DFT results

cubic perovskite CsYbCl3 (Pm-3m), +2.4% uniaxial strain along [110] / BLYP+D3(BJ) / theoretical band gap: 0.75 eV
AgSr2LiO4 (P4/mmm), +3% uniaxial strain along [001], other dimensions held / HSEsol / theoretical band gap: 2.40 eV
chalcopyrite CdGeP2 (I-42d), -1% biaxial strain in the (001) plane / HSE / theoretical band gap: 1.76 eV [measured: CdGeP2 (chalcopyrite, I-42d): band gap = 1.72 eV (300 K, direct, undoped)]
Pb3Se2Te (P-3m1) / GGA-PBEsol / theoretical band gap: 0.34 eV
K3Cs3Br2ClI3 (Cm) / HISS / theoretical band gap: 5.22 eV
Ba5Sb2OS (P4/mmm) / LDA (VWN) / theoretical band gap: 0.52 eV
ordered Cs0.25K0.25Rb0.5MgP (I4mm) / r²SCAN / theoretical band gap: 2.08 eV
Ca2NF (I4_1/amd) / r²SCAN / theoretical band gap: 2.22 eV